Q: What does r2SCAN+rVV10 give for a Mg atom (in C5H5Mg; bonded to 2 C, and to 3 N and Si of the surface) of reacted MgCp2 (split into C5H5Mg (on N and Si) and C5H5 (on Si)) on bare β-Si3N4 (0001) surface (0.67 nm⁻² coverage) (remark: the surface is metastable, as it has a lower form; other products may be lower)?
A: The shortest bond length Mg-C is 2.46 Å, the longest bond length Mg-C is 2.47 Å, the shortest bond length Mg-N (to the surface) is 2.05 Å, the longest bond length Mg-N (to the surface) is 2.36 Å, the bond length Mg-Si (to the surface) is 2.77 Å and the height above the adsorbate-free surface's top heavy atom is -0.1 Å.

Task: estimate the ωB97M-V/SMD//B3LYP-D4 result for the aqueous cleavage of the Si-C bond of SiF3-CH2SiH3 (a cluster model of SiC or SiCO) by NH2O⁻ (3 further explicit waters, etchant at 1 mol/L, associative path) (remark: this method missed its lab check).
Answer: Gibbs energy of the reactant complex relative to the separated reactants (25 °C) 27.0 kJ/mol, Gibbs energy of the first intermediate relative to the separated reactants (adduct, 25 °C) -51.8 kJ/mol, Gibbs energy of the second transition state relative to the separated reactants (Si-O forms, 25 °C) -13.5 kJ/mol, Gibbs energy of the second intermediate relative to the separated reactants (adduct, 25 °C) -21.5 kJ/mol, Gibbs energy of the third transition state relative to the separated reactants (3 H transfers, 25 °C) 18.3 kJ/mol and Gibbs energy of the third intermediate relative to the separated reactants (adduct, 25 °C) -23.1 kJ/mol

Task: estimate the HSE06 on r2SCAN geometries result for an O vacancy with one H 4.2 Å away (charge 0; as H on metal; the missing O was bonded to 2 In and 1 Ga; the metals nearest to the vacant site are Ga at 1.9 Å, Zn at 1.9 Å, Zn at 2.3 Å, In at 3.1 Å and Ga at 3.8 Å) in amorphous In-Ga-Zn-O (In:Ga:Zn = 1:3:2) (remark: not checked against measurements; a learned potential made the glass; this form is never the stable one in HSE06).
Answer: standard deviation of the whole ESR pattern from In, Ga and H hyperfine splittings 26.9 mT, standard deviation of the whole ESR pattern from In, Ga and H hyperfine splittings (without the nucleus that adds most) 9.4 mT and participation ratio of the spin (as a share of a cell of about 170 atoms) 0.045

Task: estimate the DD-PBE0 on HSE06 geometries result for a sodium-on-aluminum substitution in sapphire (alumina) (charge +1, spin 3/2, about C3 symmetry, nucleus: O with 3 Al at 1.86 to 1.96 Å and 1 Na at 2.12 Å, with the most spin, mean of 3 alike) (remark: the ground state is unsure).
Answer: isotropic ¹⁷O hyperfine coupling a -18.6 MHz, axial ¹⁷O hyperfine coupling b (A∥ = a + 2b) -35.2 MHz, quadrupole coupling eQVzz/h of ¹⁷O -11.1 MHz and net spin on the atom (in its Voronoi cell) 0.648 electrons

Task: estimate the RPBE//r2SCAN+rVV10 result for the reaction HF(g) → HF(surface, split or whole) on (10-10) face of GaN, capped with one F per top-layer Ga and one H per top-layer N, after adsorbing 1.0 HF per nm² (in-plane supercell area: 0.99 nm2) (remark: not checked against measurements).
Answer: mean reaction energy (from zero up to this coverage) -0.18 eV

Q: What does r2SCAN with semicore states give for an O atom (bonded to 1 In and 2 Ga at 1.86 to 2.13 Å) in In-Ga-O in the amorphous phase (In:Ga at. ratio 1:2) (quenched structure 4, no defects) (remark: such values missed their lab check; a learned potential made the glass; the sign means little, as η is near 1)?
A: The quadrupole coupling C_Q of ¹⁷O is -3.57 MHz.

Task: estimate the DFT-HSE06 result for the aluminum–zirconium complex (Al_Si–Zr_Si) in alpha-quartz silica [P3221, trigonal] (global-minimum configuration found for each charge state) (remark: the supercell may bias an open shell's anisotropy; not checked against measurements).
Answer: slope of the formation energy with tensile biaxial strain in the (001) plane (charge 0) -115 meV/%, slope of the formation energy with tensile strain under uniaxial stress along [100] (charge 0, minimum over orientations) -86 meV/% and slope of the formation energy with tensile strain under uniaxial stress along [100] (charge 0, maximum over orientations) -13 meV/%

Task: estimate the DLPNO-CCSD(T)/CBS//B3LYP-D4 plus ωB97M-V/SMD solvation result for the aqueous cleavage of the B-O bond of B(OH)2-OSi(OH)3 (a cluster model of borosilicate glass) by HF (2 further explicit waters, etchant at 1 mol/L, associative path) (remark: this method missed its lab check; the change with temperature is unreliable).
Answer: log10 of the Eyring rate per bond in s⁻¹ (80 °C, 1 mol/L of etchant) 0.9

Task: estimate the DD-PBE0 on HSE06 geometries result for the chlorine–niobium complex (Cl_O–Nb_Zr) in monoclinic zirconia [P21/c, monoclinic] (charge 0, spin 1, on the O site with 3 Zr at a mean 2.09 Å, about C1 symmetry, nucleus: Nb with 6 O at 2.11 to 2.24 Å and 1 Cl at 2.36 Å, part of the defect and with the most spin) (remark: transition-metal guests' couplings missed their lab check; the orbital term is left out, and may be large).
Answer: axial ⁹³Nb hyperfine coupling b (A∥ = a + 2b) 25.0 MHz

Task: estimate the RPBE ΔSCF on r2SCAN+rVV10 geometries result for a Cl atom (bonded to Nb, and to 2 Ru of the surface; one of 2 alike) of intact adsorbed NbCl5 on adsorbate-free Ru (0001) facet (0.99 nm⁻² coverage) (remark: not checked against measurements).
Answer: core-level Cl 2p3/2 binding-energy shift (relative to Cl bonded to Nb in gaseous NbCl5, a mean over 5 such atoms, after adding the adsorbate-free surface's work function) -1.97 eV

Q: What does optB88-vdW//rev-vdW-DF2 give for the elementary step NH3* ⟶ NH2* + H* on a Rh(111) surface precovered with hexafluoroacetylacetonate at 1.3 nm⁻² (1.57 nm² cell, hfac: hexafluoroacetylacetonate) (remark: the same calculation in rev-vdW-DF2 missed its lab check on clean surfaces' barriers; the clean surface's cell may differ in width)?
A: The energy of the transition state less that on the clean surface, both relative to the gas is -0.17 eV.

Task: estimate the RPBE//rev-vdW-DF2 result for Si2Cl6 adsorbed on Ni/Si-terminated NiSi(111) precovered with 1.9 Me-amd per nm² (1.54 nm² cell, Me-amd: N,N'-dimethylacetamidinate) (remark: the same calculation in rev-vdW-DF2 missed its lab check on clean surfaces; the search may have missed a lower arrangement of the layer; the clean surface's cell may differ in width).
Answer: change in adsorption energy from the clean surface (positive if weaker) 0.22 eV